First-principles data

(010) Ti2HfCN2 surface in Imm2, No. 44, 4.3 Å film by DFT-LDA (remark: doubtful: it includes the strain energy of another functional's geometry) → surface formation energy 2.0 J m⁻²
LaRu2P2 in I4/mmm, (101) surface, 11.3 Å film by DFT (PBEsol) → surface formation energy 1.8 J m⁻²
RuNi in C2/m, (100) surface, 16.7 Å film by DFT (PBEsol) (remark: doubtful: it includes the strain energy of another functional's geometry) → surface formation energy 2.6 J m⁻²
(010) α-gallium surface, 19.1 Å film by DFT (PBE) (remark: doubtful: it includes the strain energy of another functional's geometry) → surface formation energy 0.8 J m⁻²; vs experiment: Ga (Cmce): mean surface energy 0.767 J/m² (283 to 293 K)
(001) HfNbO4 surface in P2_1/c, No. 14, 10.6 Å film by DFT-LDA (remark: doubtful: it includes the strain energy of another functional's geometry) → surface formation energy 1.5 J m⁻²
α-ZrSi in Pnma, (001) surface, 10.6 Å film by r2SCAN meta-GGA → surface formation energy 2.4 J m⁻²
In3Al2As5 in Imm2, (100) surface, 6.3 Å film by DFT-LDA (remark: doubtful: it includes the strain energy of another functional's geometry) → surface formation energy 0.8 J m⁻²
(001) BaNi2As2 surface in C2/m, No. 12, 11.7 Å film by DFT (PBEsol) → surface formation energy 0.8 J m⁻²